First-principles data

AlGa₄In₃O₁₂ in R3, rhombohedral | PBE (remark: doubtful) | hole eff. mass (directional harmonic avg.): 2.368 m_e
C₄GeN₈Si in P4̄3m, cubic | WC (remark: doubtful) | hole eff. mass (directional harmonic avg.): 1.058 m_e
Cs₂HI in P4/mbm, tetragonal | BLYP | hole eff. mass (directional harmonic avg.): 4.118 m_e | VRH shear modulus G: 4.53 GPa | Young's modulus E in the Hill approximation: 11.88 GPa | C11: 18.62 GPa | C12: 6.36 GPa | C13: 4.39 GPa
Al₃GaIn₂O₁₂Y₂ in R3, rhombohedral | PBE | hole eff. mass (directional harmonic avg.): 1.744 m_e
Se₅Ta₂ in Pmmn, orthorhombic, atomically thin sheet, thickness 1 layer | PBE+D3(BJ) | hole eff. mass (directional harmonic avg.): 0.398 m_e
SnSSe in C2/m | PBE+D3(BJ) | hole eff. mass (directional harmonic avg.): 0.713 m_e
As2Se3 in P21/c | vdW-DF | hole eff. mass (directional harmonic avg.): 0.507 m_e
CdGa₂GeO₈Zn₂ in Cm, monoclinic | PBE+D3(BJ) (remark: doubtful) | hole eff. mass (directional harmonic avg.): 2.129 m_e
V2MoO8 in Cm | r2SCAN+rVV10 | hole eff. mass (directional harmonic avg.): 2.626 m_e
CdHgMgTe₃ in Imm2, orthorhombic | PBE | hole eff. mass (directional harmonic avg.): 0.183 m_e
ordered W₀.₅Mo₀.₅O₃ in Pm, monoclinic | LDA (remark: doubtful) | hole eff. mass (directional harmonic avg.): 1.733 m_e
GeSeSn₂Te₂ in P3m1, trigonal | PW91 | hole eff. mass (directional harmonic avg.): 0.309 m_e
ordered BiI₀.₇₅Br₀.₂₅ in Cm, monoclinic | r2SCAN+D3(BJ) | hole eff. mass (directional harmonic avg.): 0.610 m_e | mixing enthalpy with respect to C2/m BiI and C2/m BiBr: 4.409 meV atom⁻¹
ordered WS₁.₅Se₀.₅ in Cm, monoclinic | PBE | hole eff. mass (directional harmonic avg.): 0.665 m_e
Ga5P2As3 in Imm2 | PBEsol | hole eff. mass (directional harmonic avg.): 0.136 m_e | VRH shear modulus G: 47.17 GPa | Young's modulus E in the Hill approximation: 117.1 GPa | VRH Poisson's ratio: 0.241 | Vickers hardness (empirical model): 7.122 GPa
LiNaNbO₆Ta in C2, monoclinic | LDA | hole eff. mass (directional harmonic avg.): 1.832 m_e